Calculated properties

| Crystal | System | Functional | Remark | Eth (thermochemical, 0 K) [eV] |
|---|---|---|---|---|
| gas-phase dissociative ionization e⁻ + Co(CO)2(NO)(py) → Co(CO)(NO)(py) + CO⁺ + 2 e⁻ | py: pyridine | ωB97M-V//ωB97X-D3(BJ) | not checked against measurements; spin-contaminated | 15.23 |
| the gas-phase dissociative electron attachment e⁻ + IrCp(vtms) → Ir(vtms)⁻ + Cp | vtms: vinyltrimethylsilane | ωB97M-V//ωB97X-D3(BJ) | not checked against measurements | 3.51 |
| gas-phase TiF4⁺ production via e⁻ + TiF4(AsH3) → TiF4⁺ + AsH3 + 2e⁻ | - | CCSD(T)//ωB97X-D3(BJ) | not checked against measurements; some of this molecule's thresholds have a large triples correction | 14.60 |
| gas-phase ion-pair formation e⁻ + Zr(NHMe)(NMe2)3 → Zr(NHMe)(NMe2)2⁺ + NMe2⁻ + e⁻ | - | B2GP-PLYP-D3(BJ)//ωB97X-D3(BJ) | not checked against measurements | 8.53 |
| the gas-phase dissociative electron attachment e⁻ + AlCl2(dmae) → AlCl(dmae)⁻ + Cl | dmae: 2-dimethylaminoethoxo | CCSD(T)//ωB97X-D3(BJ) | not checked against measurements | 4.39 |
| gas-phase dissociative ionization e⁻ + CoCp(py) → CoCp + pyridine⁺ + 2 e⁻ | py: pyridine | B2GP-PLYP-D3(BJ)//ωB97X-D3(BJ) | not checked against measurements | 10.72 |
| gas-phase dissociative electron attachment e⁻ + GeMe2(CF3) → GeMe(CF3) + CH3⁻ | - | CCSD(T)//ωB97X-D3(BJ) | not checked against measurements | 2.00 |
| gas-phase dissociative ionization e⁻ + Ti(NMe2) → Ti + NMe2⁺ (rearranged) + 2 e⁻ | - | PBE0-D3(BJ)//ωB97X-D3(BJ) | not checked against measurements; a ground state's spin is unsure | 8.99 |
| gas-phase dissociative ionization e⁻ + InMe2Ph → InMe2 + Ph⁺ + 2 e⁻ | - | CCSD(T)//ωB97X-D3(BJ) | not checked against measurements | 11.51 |
| the gas-phase dissociative electron attachment e⁻ + PdCp2 → PdCp + Cp⁻ | - | PBE0-D3(BJ)//ωB97X-D3(BJ) | not checked against measurements; a ground state's spin is unsure; a structure keeps a stray imaginary mode | 0.76 |
| gas-phase electron-impact dissociative ionization WClBr4 + e⁻ → Cl⁺ + WBr4 + 2e⁻ | - | CCSD(T)//ωB97X-D3(BJ) | not checked against measurements; some of this molecule's thresholds have a large triples correction | 15.53 |
| gas-phase ion-pair formation e⁻ + Mg(OH)(OtBu) → Mg(OtBu)⁺ (rearranged) + OH⁻ + e⁻ | - | CCSD(T)//ωB97X-D3(BJ) | not checked against measurements | 10.00 |
| gas-phase dissociative ionization e⁻ + CoCp(CO)(thf) → Co(CO)(thf)⁺ + Cp + 2 e⁻ | thf: tetrahydrofuran | r2SCAN-D4//ωB97X-D3(BJ) | not checked against measurements; the double hybrid and the other functionals disagree; a ground state's spin is unsure | 8.86 |
| gas-phase dissociative ionization e⁻ + SnMe3(NMe2) → SnMe3⁺ + NMe2 + 2 e⁻ | - | CCSD(T)//ωB97X-D3(BJ) | not checked against measurements | 9.19 |
| gas-phase dissociative ionization e⁻ + SnCl3(NMe2) → SnCl2(NMe2) + Cl⁺ + 2 e⁻ | - | CCSD(T)//ωB97X-D3(BJ) | not checked against measurements | 16.26 |
| the gas-phase dissociative ionization e⁻ + W(CO)4(PMe3) → W(CO)4 + PMe3⁺ + 2 e⁻ | - | r2SCAN-D4//ωB97X-D3(BJ) | not checked against measurements | 9.75 |